Computed values

According to LAK on r²SCAN geometries, an O atom (bonded to 2 In and 2 Zn; 3.72 Å from the defect) at an O vacancy (charge 0; the missing O was bonded to 1 In and 2 Ga; nearest metals In at 1.6 Å, Ga at 1.8 Å, Ga at 2.1 Å, In at 2.9 Å and In at 3.6 Å) in amorphous mixed oxide of indium, gallium and zinc in the atomic proportions 2:3:1 (remark: such values missed their lab check; a learned potential made the glass) has a ¹⁷O quadrupole coupling constant (C_Q) of -1.83 MHz.
At the LAK on r²SCAN geometries level, an O atom (bonded to 4 In; 3.69 Å from the defect) at two interstitial H from a split H2 (charge 0; as one H on metal and a hydroxyl; the metals nearest to either H are In at 1.8 Å, Zn at 2.3 Å, In at 2.6 Å, In at 2.8 Å and In at 3.2 Å) in amorphous In-Zn-O with In:Zn = 5:1 (remark: such values missed their lab check; a learned potential made the glass) shows a ¹⁷O quadrupole coupling constant (C_Q) of 2.44 MHz.
According to HSE06 on r²SCAN geometries, an O atom (bonded to 2 In and 2 Zn; 3.70 Å from the defect) at interstitial H (charge -1; as a hydroxyl; nearest metals Zn at 2.3 Å, In at 2.5 Å, Zn at 2.5 Å, Zn at 2.7 Å and In at 3.0 Å) in amorphous In-Zn-O with In:Zn = 1:1 (remark: such values missed their lab check; a learned potential made the glass; it may ionize in a larger cell; metals trap two of the electrons, and in HSE06 such forms are almost never as stable as charge +1; includes a lasting rearrangement of the glass) has a ¹⁷O quadrupole coupling constant (C_Q) of 2.54 MHz.
At the HSE06 on r²SCAN geometries level, an O atom (bonded to 3 Ga at 1.84 to 2.01 Å) in amorphous In-Ga-O with In:Ga = 1:1 (defect-free quenched configuration #5) (remark: such values missed their lab check; a learned potential made the glass) shows a ¹⁷O quadrupole coupling constant (C_Q) of 5.38 MHz.
According to r2SCAN, an O atom (neighbours Ga at 1.95 Å (which has 3 O), Ga at 2.00 Å (5 O), In at 2.10 Å (3 O), In at 2.58 Å (5 O); 2.59 Å from the defect) at an O vacancy holding one H (charge -1; as H on metal; the missing O was bonded to 1 In and 2 Ga; nearest metals In at 1.8 Å, Ga at 2.0 Å, Ga at 2.2 Å, Ga at 3.3 Å and Ga at 3.5 Å) in amorphous In-Ga oxide (In:Ga = 1:5) (remark: such values missed their lab check; a learned potential made the glass; metals trap two of the electrons, and in HSE06 such forms are almost never as stable as charge +1) has a ¹⁷O quadrupole coupling constant (C_Q) of 4.44 MHz and an EFG asymmetry parameter η of 0.39.
According to LAK on r²SCAN geometries, an O atom (neighbours Ga at 1.84 Å (which has 4 O), Ga at 1.87 Å (3 O), Zn at 1.95 Å (4 O); 2.62 Å from the defect) at an O vacancy holding two H (charge 0; as two H on metals; the missing O was bonded to 2 Ga and 1 Zn; nearest metals Ga at 1.7 Å, Ga at 1.9 Å, Zn at 2.0 Å, Zn at 3.0 Å and Ga at 3.1 Å) in amorphous Ga-Zn-O with Ga:Zn = 2:1 (remark: such values missed their lab check; a learned potential made the glass) has a ¹⁷O quadrupole coupling constant (C_Q) of 4.88 MHz and an EFG asymmetry parameter η of 0.68.
At the r2SCAN level, an O atom (bonded to 3 Ga; 3.21 Å from the defect) (the lower in coupling of 2 such) at an O vacancy (charge 0; the missing O was bonded to 3 Ga; nearest metals Ga at 1.6 Å, Ga at 1.6 Å, Ga at 2.9 Å, Zn at 3.7 Å and Ga at 3.7 Å) in amorphous Ga-Zn oxide (Ga:Zn = 5:1) (remark: such values missed their lab check; a learned potential made the glass) shows a ¹⁷O quadrupole coupling constant (C_Q) of 4.59 MHz and an EFG asymmetry parameter η of 0.39.
At the r2SCAN level, an O atom (bonded to 1 In, 1 Ga and 1 Zn; to 1 In, 1 Ga and 2 Zn without the defect; 3.19 Å from the defect) at an O vacancy (charge +2; the missing O was bonded to 2 Ga and 1 Zn; nearest metals Ga at 1.9 Å, Zn at 2.3 Å, Ga at 2.6 Å, Zn at 3.2 Å and Zn at 3.2 Å) in amorphous mixed oxide of indium, gallium and zinc in the atomic proportions 1:2:1 (remark: such values missed their lab check; a learned potential made the glass) shows a ¹⁷O quadrupole coupling constant (C_Q) of 3.34 MHz and an EFG asymmetry parameter η of 0.29.
According to LAK on r²SCAN geometries, an O atom (bonded to 4 In; 3.28 Å from the defect) at an O vacancy holding one H (charge +1; as H on metal; the missing O was bonded to 2 In and 2 Zn; nearest metals Zn at 1.9 Å, Zn at 2.0 Å, In at 2.2 Å, In at 2.4 Å and Ga at 3.3 Å) in amorphous mixed oxide of indium, gallium and zinc in the atomic proportions 5:1:3 (remark: such values missed their lab check; a learned potential made the glass) has a ¹⁷O quadrupole coupling constant (C_Q) of -2.82 MHz.
At the r2SCAN level, an O atom (bonded to 3 In and 1 Ga at 1.85 to 2.33 Å) in amorphous In-Ga oxide (In:Ga = 2:1) (defect-free, quenched sample 6) (remark: such values missed their lab check; a learned potential made the glass; the sign means little, as η is near 1) shows a ¹⁷O quadrupole coupling constant (C_Q) of -3.23 MHz and an EFG asymmetry parameter η of 0.94.
At the r2SCAN level, an O atom (bonded to 4 Zn; 3.47 Å from the defect) at an O vacancy (charge +2; the missing O was bonded to 4 Zn; nearest metals Zn at 1.8 Å, Zn at 1.9 Å, Zn at 2.0 Å, Zn at 2.1 Å and Zn at 3.0 Å) in amorphous In-Zn-O with In:Zn = 1:3 (remark: such values missed their lab check; a learned potential made the glass) shows a ¹⁷O quadrupole coupling constant (C_Q) of 2.75 MHz and an EFG asymmetry parameter η of 0.31.
According to r2SCAN, an O atom (bonded to 3 Ga and 1 Zn; 2.95 Å from the defect) at an O vacancy (charge 0; the missing O was bonded to 2 Ga; nearest metals Ga at 1.7 Å, Ga at 1.7 Å, Zn at 2.7 Å, Ga at 2.9 Å and Zn at 3.1 Å) in amorphous mixed oxide of indium, gallium and zinc in the atomic proportions 1:4:1 (remark: such values missed their lab check; a learned potential made the glass; the sign means little, as η is near 1) has a ¹⁷O quadrupole coupling constant (C_Q) of 1.74 MHz and an EFG asymmetry parameter η of 0.91.
At the HSE06 on r²SCAN geometries level, an O atom (bonded to 2 In and 1 Ga at 1.83 to 2.19 Å) in amorphous mixed oxide of indium, gallium and zinc in the atomic proportions 3:1:1 (defect-free quenched configuration #5) (remark: such values missed their lab check; a learned potential made the glass) shows a ¹⁷O quadrupole coupling constant (C_Q) of 5.12 MHz.
At the LAK on r²SCAN geometries level, an O atom (bonded to 2 Ga and 1 Zn; to 2 Ga and 2 Zn without the defect; 2.86 Å from the defect) at an O vacancy holding two H (charge 0; as two H on metals; the missing O was bonded to 2 Ga and 1 Zn; nearest metals Ga at 1.7 Å, Ga at 2.9 Å, Ga at 3.1 Å, Zn at 3.6 Å and Ga at 3.7 Å) in amorphous Ga-Zn-O with Ga:Zn = 1:1 (remark: such values missed their lab check; a learned potential made the glass; includes a lasting rearrangement of the glass) shows a ¹⁷O quadrupole coupling constant (C_Q) of -2.63 MHz.
According to r2SCAN, an O atom (bonded to 2 In and 1 Ga; 3.83 Å from the defect) at an O vacancy (charge +2; the missing O was bonded to 1 In, 1 Ga and 2 Zn; nearest metals Ga at 2.0 Å, Zn at 2.1 Å, Zn at 2.5 Å, In at 2.7 Å and Ga at 3.5 Å) in amorphous mixed oxide of indium, gallium and zinc in the atomic proportions 1:3:2 (remark: such values missed their lab check; a learned potential made the glass; includes a lasting rearrangement of the glass) has a ¹⁷O quadrupole coupling constant (C_Q) of 4.47 MHz and an EFG asymmetry parameter η of 0.34.
At the LAK on r²SCAN geometries level, an O atom (bonded to 2 In and 2 Ga; 2.89 Å from the defect) at interstitial H (charge +1; as a hydroxyl; nearest metals Ga at 2.4 Å, In at 2.6 Å, Ga at 2.7 Å, Ga at 2.7 Å and In at 3.2 Å) in amorphous mixed oxide of indium, gallium and zinc in the atomic proportions 3:2:1 (remark: such values missed their lab check; a learned potential made the glass) shows a ¹⁷O quadrupole coupling constant (C_Q) of 2.80 MHz.
At the r2SCAN level, an O atom (bonded to 4 Zn at 1.92 to 2.01 Å) in amorphous mixed oxide of indium, gallium and zinc in the atomic proportions 1:3:6 (defect-free quenched configuration #5) (remark: such values missed their lab check; a learned potential made the glass) shows a ¹⁷O quadrupole coupling constant (C_Q) of 1.16 MHz and an EFG asymmetry parameter η of 0.27.
At the HSE06 on r²SCAN geometries level, an O atom (bonded to 3 In and 1 Zn at 2.03 to 2.35 Å) in amorphous mixed oxide of indium, gallium and zinc in the atomic proportions 10:1:1 (defect-free quenched configuration #6) (remark: such values missed their lab check; a learned potential made the glass) shows a ¹⁷O quadrupole coupling constant (C_Q) of 1.61 MHz.
According to LAK on r²SCAN geometries, an O atom (bonded to 1 Ga and 3 Zn; 3.09 Å from the defect) at interstitial H (charge -1; as a hydroxyl; nearest metals Ga at 2.5 Å, Zn at 2.6 Å, Zn at 2.7 Å, Zn at 2.8 Å and Ga at 2.8 Å) in amorphous Ga-Zn-O with Ga:Zn = 1:2 (remark: such values missed their lab check; a learned potential made the glass; metals trap two of the electrons, and in HSE06 such forms are almost never as stable as charge +1) has a ¹⁷O quadrupole coupling constant (C_Q) of -3.52 MHz.
According to r2SCAN, an O atom (bonded to 1 In and 3 Zn; 2.72 Å from the defect) at interstitial H (charge -1; as H on metal; nearest metals Zn at 1.5 Å, Zn at 1.8 Å, Zn at 1.9 Å, Zn at 2.9 Å and Zn at 3.4 Å) in amorphous mixed oxide of indium, gallium and zinc in the atomic proportions 2:1:3 (remark: such values missed their lab check; a learned potential made the glass; usually not the lowest form at this charge; includes a lasting rearrangement of the glass; the sign means little, as η is near 1) has a ¹⁷O quadrupole coupling constant (C_Q) of -2.10 MHz and an EFG asymmetry parameter η of 0.91.
According to LAK on r²SCAN geometries, an O atom (neighbours Zn at 1.88 Å (which has 4 O), Zn at 1.95 Å (4 O), In at 2.14 Å (4 O); 2.34 Å from the defect) at an O vacancy with one H 2.6 Å away (charge -1; as H on metal; the missing O was bonded to 2 In and 2 Zn; the metals nearest to the vacant site are In at 1.6 Å, In at 1.9 Å, Zn at 2.6 Å, Zn at 2.7 Å and Zn at 2.9 Å) in amorphous mixed oxide of indium, gallium and zinc in the atomic proportions 5:1:6 (remark: such values missed their lab check; a learned potential made the glass; it may ionize in a larger cell; metals trap two of the electrons, and in HSE06 such forms are almost never as stable as charge +1) has a ¹⁷O quadrupole coupling constant (C_Q) of 4.19 MHz and an EFG asymmetry parameter η of 0.27.
At the r2SCAN level, an O atom (bonded to 3 Ga; to 4 Ga without the defect; 2.42 Å from the defect) at an O vacancy (charge +2; the missing O was bonded to 3 Ga; nearest metals Ga at 1.9 Å, Ga at 1.9 Å, Ga at 2.0 Å, Ga at 3.1 Å and Ga at 3.2 Å) in amorphous Ga2O3 (remark: such values missed their lab check; a learned potential made the glass) shows a ¹⁷O quadrupole coupling constant (C_Q) of 2.88 MHz and an EFG asymmetry parameter η of 0.73.
According to LAK on r²SCAN geometries, an O atom (neighbours In at 2.03 Å (which has 4 O), In at 2.11 Å (5 O), In at 2.13 Å (6 O); 3.08 Å from the defect) at an O vacancy (charge +2; the missing O was bonded to 2 In and 1 Ga; nearest metals Ga at 2.0 Å, In at 2.5 Å, In at 3.0 Å, In at 3.2 Å and Ga at 3.4 Å) in amorphous In-Ga-O with In:Ga = 3:1 (remark: such values missed their lab check; a learned potential made the glass; includes a lasting rearrangement of the glass; the sign means little, as η is near 1) has a ¹⁷O quadrupole coupling constant (C_Q) of -3.11 MHz and an EFG asymmetry parameter η of 0.99.
At the HSE06 on r²SCAN geometries level, an O atom (bonded to 2 In and 2 Ga at 1.85 to 2.25 Å) in amorphous In-Ga-O with In:Ga = 1:2 (defect-free quenched configuration #4) (remark: such values missed their lab check; a learned potential made the glass) shows a ¹⁷O quadrupole coupling constant (C_Q) of 2.17 MHz.